{"formula": "pyrite-type platinum diantimonide", "sg": "Pa-3", "xc": "DFT-PBEsol", "bulk modulus [GPa]": 122}
{"formula": "Nb₃AsP₂", "sg": "Cm", "case": "Cm ordered phase, 42% dissimilar pairs", "xc": "PET-OMAD-S (machine-learned potential)", "bulk modulus [GPa]": 170}
{"formula": "TiO₂ (titanium(IV) oxide)", "sg": "Fd-3m", "xc": "DFT-PBEsol", "bulk modulus [GPa]": 96, "lab value": "TiO2 (phase not stated): bulk modulus 215 GPa"}
{"formula": "SnSi₅", "sg": "P3m1", "xc": "PET-OMAD-S (machine-learned potential)", "bulk modulus [GPa]": 76}
{"formula": "GaAl5P5Sb", "sg": "Cm", "xc": "GFN1-xTB (tight binding)", "bulk modulus [GPa]": 70}
{"formula": "wurtzite gallium(III) antimonide", "sg": "P6₃mc", "xc": "PET-OMAD-S (machine-learned potential)", "bulk modulus [GPa]": 48, "lab value": "GaSb (zincblende, F-43m): bulk modulus 56 GPa"}
{"formula": "ScSb₃STe₅", "sg": "R3m", "xc": "MACE-MPA-0+D3(BJ) (machine-learned potential)", "bulk modulus [GPa]": 36}
{"formula": "Ge₃C", "sg": "P6₃mc", "xc": "DFT-PBE", "bulk modulus [GPa]": 84}
{"formula": "HfFe2", "sg": "Fd-3m", "xc": "PET-OMat-S (machine-learned potential)", "bulk modulus [GPa]": 114}
{"formula": "Ti2CoPtSi2", "sg": "P21/m", "xc": "SevenNet-0 (machine-learned potential)", "bulk modulus [GPa]": 180}
{"formula": "ScTe (scandium monotelluride)", "sg": "Fm-3m", "xc": "PET-OMat-S (machine-learned potential)", "bulk modulus [GPa]": 64}
{"formula": "Co₅Ag₂Cu", "sg": "P3m1", "xc": "EAM (force field)", "bulk modulus [GPa]": 145}